Formula; Space group; Case; Theory; Remark; Result; lab value
Sr2IrPt3Al4; P-4m2; -; r2SCAN+SOC; -; density of states within about 0.4 eV of the Fermi level 0.417 states/eV per atom; -
NbMo3As6; Cm; -; DFT-PBEsol; -; "density of states within about 0.4 eV of the Fermi level 0.436 states/eV per atom; energy of mixing from Mo2As3 and Nb2As3 in the C2/m structure -7.802 meV/atom"; -
Hf2Pd2Cu2InGa; P-4m2; neutral nitrogen interstitial (N(i)), 32 atoms per supercell; HSEsol; -; density of states within about 0.4 eV of the Fermi level 0.249 states/eV per atom; -
Hf2Ni9As; P4/mmm; substitutional molybdenum on the hafnium site (Mo(Hf)), site fraction 1/8; DFT-PBEsol; -; density of states within about 0.4 eV of the Fermi level 0.541 states/eV per atom; -
Ag7Al; P-1; neutral nitrogen interstitial (N(i)), 24 atoms per supercell; DFT-HSE06; -; density of states within about 0.4 eV of the Fermi level 0.224 states/eV per atom; -
Ta2W3C5; Amm2; -; DFT-PBEsol; -; density of states within about 0.4 eV of the Fermi level 0.493 states/eV per atom; -
orthorhombic MnAl6; -; substitutional silicon on the aluminum site (Si(Al)) (site 1 of 3), site fraction 1/36; SCAN+rVV10; -; density of states within about 0.4 eV of the Fermi level 0.293 states/eV per atom; -
rocksalt uranium nitride; -; -; MS-B86bl; -; "density of states within about 0.4 eV of the Fermi level 1.677 states/eV per atom; spin polarisation near the Fermi level 58.10 %; largest spin moment on one atom 1.143 μB"; ordered moment 0.75 μB (for U)
vanadium aluminum carbide MAX phase; -; -; DFT-PBEsol; -; density of states within about 0.4 eV of the Fermi level 0.543 states/eV per atom; -
La5IrGa2; Pbam; -; HSE12; -; density of states within about 0.4 eV of the Fermi level 0.694 states/eV per atom; -
Nb4NiAs; P4/mcc; -; DFT-PBEsol; -; "density of states within about 0.4 eV of the Fermi level 0.868 states/eV per atom; shear modulus (Hill average) 98.01 GPa; Young's modulus (Hill average) 252.9 GPa; elastic constant C11 320.2 GPa; elastic constant C12 139.4 GPa; elastic constant C13 139.4 GPa"; -
Mg2ZrRh; F-43m; neutral Rh vacancy, 32-atom cell; HSEsol; -; density of states within about 0.4 eV of the Fermi level 0.620 states/eV per atom; -
Co3Ni7; C2/m; neutral vacancy on the nickel sublattice (V(Ni)) (site 4 of 4), 30 atoms per supercell; DFT-HSE06; doubtful: the run may have ended in a false, metastable or unconverged electronic or spin state; "density of states within about 0.4 eV of the Fermi level 0.280 states/eV per atom; spin polarisation near the Fermi level -25.11 %; net spin moment of the cell 32.94 μB; largest spin moment on one atom 2.244 μB"; -
K3TiNb2O9; P-3m1; neutral Nb vacancy, 30-atom cell; DFT-HSE06; -; density of states within about 0.4 eV of the Fermi level 0.249 states/eV per atom; -
Ag6Sn5; C2/c; neutral Sn vacancy (site 3 of 3), 44-atom cell; r2SCAN+D3(BJ)-ATM; -; density of states within about 0.4 eV of the Fermi level 0.352 states/eV per atom; -
Ga8N3P3Sb2; Pm; neutral gallium-on-antimony antisite defect (Ga(Sb)) (site 1 of 2), 32 atoms per supercell; DFT-PBEsol; -; density of states within about 0.4 eV of the Fermi level 0.109 states/eV per atom; -
ordered La2Br2.5Cl0.5; C2/m; -; DFT-HSE06; -; density of states within about 0.4 eV of the Fermi level 0.374 states/eV per atom; -
MnPt2Ag; P2/m; substitutional gold on the platinum site (Au(Pt)), site fraction 1/16; r2SCAN+rVV10; -; "density of states within about 0.4 eV of the Fermi level 0.460 states/eV per atom; net spin moment of the cell 0.000 μB; largest spin moment on one atom 4.104 μB"; -
Ba2AgIn7; P-4m2; neutral In vacancy (site 3 of 5), 30-atom cell; HSEsol; -; density of states within about 0.4 eV of the Fermi level 0.337 states/eV per atom; -
Ca4Pd3Cu; Pmm2; -; DFT-r2SCAN; -; density of states within about 0.4 eV of the Fermi level 0.341 states/eV per atom; -
Ag2Cu5Al5; P3m1; substitutional gold on the silver site (Au(Ag)) (next to 9 Ag and 3 Cu), site fraction 1/8; DFT-HSE06; -; density of states within about 0.4 eV of the Fermi level 0.255 states/eV per atom; -
PdAl5; I4/mcm; neutral vacancy on the aluminum sublattice (V(Al)) (10-fold site), 48 atoms per supercell; DFT (LDA); -; density of states within about 0.4 eV of the Fermi level 0.306 states/eV per atom; -
Ti5Ge2Si; Fmmm; -; DFT-r2SCAN; -; density of states within about 0.4 eV of the Fermi level 1.011 states/eV per atom; -
Sr2Mg2AgAu3Zn2; C2; -; optB88-vdW; -; density of states within about 0.4 eV of the Fermi level 0.458 states/eV per atom; -